DFT results

gas-phase dissociative ionization e⁻ + SbMe2(iPr) → SbMe2 + iPr⁺ + 2 e⁻ by PBE0-D3(BJ)//ωB97X-D3(BJ) (remark: not checked against measurements) -> thermodynamic energy threshold E$_{thr}$ at 0 K 9.52 eV
InGaZnO$_4$ (amorphous, quench rate = 3 K/ps), In atom (bonded to 5 O; 3.87 Å from the defect) at interstitial H (charge -1; as a hydroxyl; nearest metals Zn at 2.4 Å, Ga at 2.5 Å, In at 2.6 Å, In at 2.7 Å and Zn at 3.0 Å) by r2SCAN meta-GGA (remark: such values missed their lab check, which had only other elements; a learned potential made the glass; it may ionize in a larger cell; metals trap two of the electrons, and in HSE06 such forms are almost never as stable as charge +1; includes a lasting rearrangement of the glass) -> ¹¹⁵In quadrupole coupling C_Q (eQV_zz/h) 312 MHz, EFG asymmetry parameter η 0.72